{"formula": "Fe5Hf", "sg": "F-43m", "case": "P = 7.5 GPa", "xc": "HSE", "theoretical band gap [eV]": 0.00}
{"formula": "SrLiP", "sg": "P-6m2", "xc": "HSE", "lattice constant a [Å]": 4.272, "lattice constant c [Å]": 4.240, "density [g/cm^3]": 3.110, "mean nearest-neighbor separation [Å]": 2.729, "min. Sr–1NN distance [Å]": 3.253, "maximum distance from Sr to its first-shell neighbors [Å]": 3.253}
{"formula": "WYO4", "sg": "Cmmm", "case": "-2% isotropic strain within the (001) plane", "xc": "HSE", "lowest q = 0 optical phonon frequency ν_opt (minus sign if imaginary) [1/cm]": -63.96}
{"formula": "Ag8TiZrSc2", "sg": "I4/mmm", "xc": "GGA-PBEsol", "total magnetic moment per atom [μ_B/atom]": 0.08}
{"formula": "In2Sn2Te5", "sg": "Cm", "xc": "r²SCAN", "mean In-site bond distance (CN = 6) [Å]": 3.056}
{"formula": "Rh4NiPtAl6", "sg": "I4/mmm", "xc": "HSEsol", "volume per atom [Å³/atom]": 12.9}
{"formula": "SbPTeSe2", "sg": "Cm", "xc": "r2SCAN+D3(BJ)", "density [g/cm^3]": 5.289, "mean nearest-neighbor separation [Å]": 2.540, "lattice constant a [Å]": 14.09, "lattice constant b [Å]": 3.909, "lattice constant c [Å]": 10.06, "conventional unit cell angle β [°]": 96.33}
{"formula": "IrKSe2", "sg": "R3m", "xc": "rev-vdW-DF2", "lowest q = 0 optical phonon frequency ν_opt (minus sign if imaginary) [1/cm]": 100.8}
{"formula": "RuTi5", "sg": "Cmmm", "xc": "r²SCAN", "volume per atom [Å³/atom]": 16.2}
{"formula": "SnBaSc2O6", "sg": "R3", "case": "constrained to the Sc2PbSnO6 lattice", "xc": "HSE", "theoretical band gap [eV]": 4.73}
{"formula": "W4Se5Te3", "sg": "P3m1", "xc": "r2SCAN+rVV10+SOC", "volume per atom [Å³/atom]": 22.4}
{"formula": "RbScSnBr6", "sg": "P312", "xc": "HSE06+BSE", "binding energy of the first direct exciton [eV]": 1.169, "lowest bright exciton energy [eV]": 2.540}